{"compound": "monoclinic Cu2NaH2Se2O10", "space_group": "C2/m", "system": "neutral O-site vacancy (VO) (site 2 of 4), 34-site supercell, all Δμ = 0 relative to the elemental phases", "method": "SevenNet-0+D3(BJ) (machine-learned potential)", "formation energy [eV]": 0.22}
{"compound": "tetragonal PtIr9W2", "space_group": "P4/mmm", "system": "neutral Ir-on-Pt antisite defect (IrPt), 48-site supercell, all Δμ = 0 relative to the elemental phases", "method": "r2SCAN+SOC", "remark": "doubtful: it includes the strain energy of another functional's geometry", "formation energy [eV]": 0.22}
{"compound": "orthorhombic WTaSe4", "space_group": "Pmma", "system": "neutral Se-site vacancy (VSe) (next to 2 Ta and 1 W), 24-site supercell, all Δμ = 0 relative to the elemental phases", "method": "OFR2", "remark": "doubtful: it includes the strain energy of another functional's geometry", "formation energy [eV]": 2.77}
{"compound": "rhombohedral MoZr2HfC4", "space_group": "R3m", "system": "neutral Hf-on-Zr antisite defect (HfZr) (site 1 of 2), 32-site supercell, all Δμ = 0 relative to the elemental phases", "method": "PBEsol", "remark": "doubtful: the cell's symmetry or starting geometry may have kept it from a lower structure", "formation energy [eV]": -0.18}
{"compound": "monoclinic MnAgO2", "space_group": "C2/m", "system": "neutral O-site vacancy (VO), 36-site supercell, all Δμ = 0 relative to the elemental phases", "method": "HSE06", "remark": "not the ground state; doubtful: it includes the strain energy of another functional's geometry", "formation energy [eV]": 3.57}
{"compound": "orthorhombic ZnCdSeTe", "space_group": "I212121", "system": "neutral Se-site vacancy (VSe) (site 1 of 2), 32-site supercell, all Δμ = 0 relative to the elemental phases", "method": "PBEsol", "formation energy [eV]": 2.97}
{"compound": "orthorhombic Al3InP2As2", "space_group": "Amm2", "system": "neutral As-site vacancy (VAs) (next to 4 Al), 32-site supercell, all Δμ = 0 relative to the elemental phases", "method": "PET-OMat-S (machine-learned potential)", "formation energy [eV]": 3.99}
{"compound": "tetragonal CdBa2H6", "space_group": "I4/mmm", "system": "neutral Ba-on-Cd antisite defect (BaCd), 36-site supercell, all Δμ = 0 relative to the elemental phases", "method": "mBEEF", "remark": "doubtful: it includes the strain energy of another functional's geometry", "formation energy [eV]": 1.11}
{"compound": "triclinic AlIn3As2Sb2", "space_group": "P1", "system": "neutral In-site vacancy (VIn) (site 1 of 3), 32-site supercell, all Δμ = 0 relative to the elemental phases", "method": "r2SCAN", "remark": "doubtful", "formation energy [eV]": 2.79}
{"compound": "monoclinic ZrScLa2As4", "space_group": "P2/m", "system": "neutral Zr-site vacancy (VZr), 32-site supercell, all Δμ = 0 relative to the elemental phases", "method": "BEEF-vdW", "remark": "doubtful: it includes the strain energy of another functional's geometry", "formation energy [eV]": 4.25}
{"compound": "trigonal Hf3S2SeTe3", "space_group": "P31m", "system": "neutral Te-site vacancy (VTe), 27-site supercell, all Δμ = 0 relative to the elemental phases", "method": "HSE06+D3(BJ)", "remark": "doubtful: it includes the strain energy of another functional's geometry", "formation energy [eV]": 3.55}
{"compound": "orthorhombic GaInAs2", "space_group": "Pmm2", "system": "neutral In-on-As antisite defect (InAs) (next to 4 Ga), 24-site supercell, all Δμ = 0 relative to the elemental phases", "method": "HSE06", "remark": "doubtful: it includes the strain energy of another functional's geometry", "formation energy [eV]": 2.62}
{"compound": "trigonal In3Au3Pd2", "space_group": "P31m", "system": "neutral Au-on-Pd antisite defect (AuPd), 24-site supercell, all Δμ = 0 relative to the elemental phases", "method": "optB88-vdW", "remark": "doubtful: it includes the strain energy of another functional's geometry", "formation energy [eV]": 1.02}
{"compound": "monoclinic Pd2Te3Se", "space_group": "P21", "system": "neutral Pd-site vacancy (VPd) (next to 1 Se and 5 Te), 24-site supercell, all Δμ = 0 relative to the elemental phases", "method": "PET-OMat-S (machine-learned potential)", "remark": "doubtful: it includes the strain energy of another functional's geometry", "formation energy [eV]": 0.86}
{"compound": "Ti2MoSi2", "space_group": "P4/mbm", "system": "neutral Mo vacancy, 40-atom cell, from the pure elements", "method": "PBEsol", "formation energy [eV]": 3.01}
{"compound": "Ga2AlTe3", "space_group": "C2/m", "system": "neutral Te vacancy (next to 3 Ga), 36-atom cell, from the pure elements", "method": "SevenNet-0+D3(BJ) (machine-learned potential)", "formation energy [eV]": 1.64}